PtNi2Si6 (11-20) (space group P-3m1), 5.9 Å thick layer
functional: GGA-PBEsol
remark: doubtful: it includes the strain energy of another functional's geometry
surface energy: 1.5 J/m²

TiSiO4 (010) (space group Cmmm), 9.6 Å thick layer
functional: PBEsol+U
remark: doubtful: it includes the strain energy of another functional's geometry
surface energy: 1.3 J/m²

C40 VSi2 (0001), 12.6 Å thick layer
functional: LDA
remark: doubtful: it includes the strain energy of another functional's geometry
surface energy: 2.5 J/m²

WC-type NbN (11-20), 7.4 Å thick layer
functional: PET-OMat-S (machine-learned potential)
surface energy: 2.7 J/m²

Pd (110) (space group Fm-3m), 4.2 Å thick layer
functional: EAM (force field)
surface energy: 1.5 J/m²
measured: Pd (fcc, Fm-3m): mean surface energy 2.1 J/m²

TaMo4 (space group I4/m), (110) surface, 14.9 Å film
functional: AM05
remark: doubtful: it includes the strain energy of another functional's geometry
surface energy: 3.5 J/m²

antifluorite Be2B (111), 10.6 Å thick layer
functional: r²SCAN
remark: doubtful: it includes the strain energy of another functional's geometry
surface energy: 1.8 J/m²

PtVSi (10-10) (space group P63/mmc), 10.9 Å thick layer
functional: MACE-MPA-0 (machine-learned potential)
surface energy: 1.6 J/m²

NaAlGe (100) (space group P4/nmm), 8.4 Å thick layer
functional: MACE-MPA-0 (machine-learned potential)
surface energy: 0.6 J/m²

LiVO2 (space group R-3m), (11-20) surface, 5.5 Å film
functional: AM05
surface energy: 1.3 J/m²

rocksalt YN (001), 9.8 Å thick layer
functional: SevenNet-l3i5 (machine-learned potential)
surface energy: 0.9 J/m²

CeFeSi (100) (space group P4/nmm), 4.0 Å thick layer
functional: GGA-PBE
surface energy: 1.3 J/m²

HgSnCO (11-20) (space group R3m), 10.9 Å thick layer
functional: GGA-PBE
surface energy: 0.9 J/m²

WC-type WN (11-20), 10.0 Å thick layer
functional: PW91
remark: doubtful: it includes the strain energy of another functional's geometry
surface energy: 1.8 J/m²

AgCuCl2 (11-20) (space group P3m1), 7.9 Å thick layer
functional: GGA-PBEsol
remark: doubtful: it includes the strain energy of another functional's geometry
surface energy: 0.0 J/m²

L12 Ni3Fe (111) (space group Pm-3m), 8.2 Å thick layer
functional: EAM (force field)
surface energy: 1.7 J/m²

RbLuSe2 (11-20) (space group R-3m), 6.2 Å thick layer
functional: PBE+D3(BJ)
surface energy: 0.8 J/m²

tetragonal SrMoO4 (001), 12.2 Å thick layer
functional: GGA-PBE
surface energy: 0.4 J/m²

WC-type VN (space group P-6m2), (11-20) surface, 4.1 Å film
functional: GGA-PBE
surface energy: 3.2 J/m²

InAl4P3As2 (010) (space group Cm), 6.0 Å thick layer
functional: PET-OMat-S (machine-learned potential)
surface energy: 0.8 J/m²

WMoSi4 (100) (space group C2/m), 7.8 Å thick layer
functional: GGA-PBE
remark: doubtful: it includes the strain energy of another functional's geometry
surface energy: 2.4 J/m²

LaRhGe3 (100) (space group I4mm), 4.4 Å thick layer
functional: PET-OMAD-S (machine-learned potential)
surface energy: 1.0 J/m²

CrTiHfN3 (110) (space group I4mm), 4.3 Å thick layer
functional: MACE-MPA-0 (machine-learned potential)
surface energy: 1.3 J/m²

CdO (space group Fm-3m), (110) surface, 10.1 Å film
functional: LDA
surface energy: 1.8 J/m²
measured: CdO (Fm-3m): mean surface energy 0.5 J/m² (rough surface enthalpy from heat of dissolution of powder, heat of solution calorimetry)